Within r2SCAN meta-GGA, MnTi8B18 (space group No. 166) is found to have a density of 4.58 g/cm³, an energy above competing phases of 20 meV/atom, a cohesive energy of 6.64 eV/atom and a states at Fermi level of 0.14 per eV per atom.

Within r2SCAN meta-GGA, ordered Ge0.75Si0.25 (space group No. 166) is found to have a net magnetic moment of 0.00 μB per atom.

the (211) PbSrAs2 surface (space group No. 122) was studied in r²SCAN+rVV10 (remark: perhaps lowered by a distortion), where its surface energy equals 0.29 J/m².

tellurium trioxide (TeO3) (space group No. 167) was studied in SCAN, where its density equals 6.35 g/cm³. Experimentally, TeO3 (R-3c) has a density of 5.07 g/cm³.

Within r2SCAN meta-GGA, V2Ta2TiC4As (space group No. 194) (remark: the magnetic order is undecided) is found to have a largest atomic moment of 0.35 μB, a magnetisation of 0.00 T, a size of the spin polarisation at Fermi level of 0.00 % and a lead of parallel spins over the best other order of -2 meV per magnetic atom.

PdBi2O4 (space group No. 14) was studied in r²SCAN+rVV10, where its density equals 9.30 g/cm³ and its cohesive energy equals 4.14 eV/atom. As measured, PdBi2O4 (CuBi2O4 type, P4/ncc) has a density of 8.7 g/cm³.

Within r²SCAN+rVV10, RuY2O5 (space group No. 14) is found to have a density of 6.00 g/cm³, an energy above competing phases of 52 meV/atom and a cohesive energy of 6.60 eV/atom.

Within r2SCAN meta-GGA, NiTi5N (space group No. 63) is found to have a net magnetic moment of 0.00 μB per atom.

Within the RPA on formation and cohesion (on r²SCAN's orbitals), silver antimonate (AgSbO3) (space group No. 12) is found to have a formation energy by the RPA of -1.15 eV per atom and a cohesive energy by the RPA of 3.72 eV per atom.

AlGa3O3 (space group No. 36) was studied in r2SCAN meta-GGA, where its density equals 4.46 g/cm³, its energy above competing phases equals 295 meV/atom and its cohesive energy equals 4.59 eV/atom.

Bi8Ca21Br18 (space group No. 225) was studied in r2SCAN meta-GGA, where its net magnetic moment equals 0.00 μB per atom.

Sc3CoAs2 (space group Pnma) was studied in r2SCAN meta-GGA, where its formation energy equals -1.09 eV per atom.

NiSi3 (space group No. 193) was studied in r2SCAN meta-GGA, where its volume equals 15.4 Å³ per atom.

ZnAl2Se4 (space group I41/a) was studied in r2SCAN meta-GGA, where its shear modulus equals 8 GPa and its Young's modulus equals 21 GPa.

Within r2SCAN meta-GGA, W3Sn2 (space group P-3m1) is found to have a net magnetic moment of 0.00 μB per atom.

Within a learned potential, in random cells that it relaxed and DFT didn't, Al6Pd3Fe2Li (space group No. 164) (pair: Fe Li) is found to have an ordering energy by a learned potential, in cells that it relaxed and DFT didn't of 0.0 meV per atom.

Bi2Pb2Pd5CoSe4 (space group No. 8) was studied in r2SCAN meta-GGA (remark: the magnetic order is undecided), where its net magnetic moment equals 0.00 μB per atom.

Within r2SCAN meta-GGA, ScMnMg3N4 (space group No. 11) is found to have a largest atomic moment of 2.84 μB, a magnetisation of 0.00 T, a size of the spin polarisation at Fermi level of 0.00 % and a lead of parallel spins over the best other order of -411 meV per magnetic atom.

BeV4B4 (space group No. 139) was studied in r2SCAN meta-GGA, where its formation energy equals -0.67 eV per atom.

FeHfSi2 (space group No. 71) was studied in r2SCAN meta-GGA, where its shear modulus equals 114 GPa and its Young's modulus equals 273 GPa.

Within derived from r²SCAN and from AFQMC on cohesion (with the RPA's size correction), MgB2C2 (space group No. 58) is found to have a cohesive energy per volume by AFQMC of 0.644 eV/Å³.

NiIr2 (space group Immm) was studied in r2SCAN meta-GGA, where its volume equals 13.0 Å³ per atom.

Ru3P4 (space group P-1) was studied in r²SCAN+rVV10, where its net magnetic moment equals 0.00 μB per atom.

WBi2O7 (space group No. 29) was studied in r²SCAN+rVV10, where its volume equals 14.2 Å³ per atom.